First-principles data

InScZnO4 in R3m (-2% biaxial strain in the (0001) plane) was studied in PET-OMAD-S (machine-learned potential), where its strain energy per atom equals 11.05 meV per atom and its mean in-plane stress (negative in compression) equals -7.273 GPa.

FeIr2Co in Pmmn (+1% biaxial strain in the (001) plane) was studied in SevenNet-0 (machine-learned potential), where its strain energy per atom equals 2.378 meV per atom and its mean in-plane stress (negative in compression) equals 2.940 GPa.

TaGeNi₁₂Ga₂ in I4/mmm, tetragonal (ε_biax = -4.5% in the (001) plane, all other strains zero) was studied in PET-MAD-S 1.6 (machine-learned potential), where its strain energy per atom equals 69.24 meV per atom and its mean in-plane stress (negative in compression) equals -24.66 GPa.

GeSiO4 in C2221 (+1.5% biaxial strain in the (010) plane, other dimensions held) was studied in DFT (PBEsol), where its strain energy per atom equals 0.384 meV per atom and its mean in-plane stress (negative in compression) equals 0.681 GPa.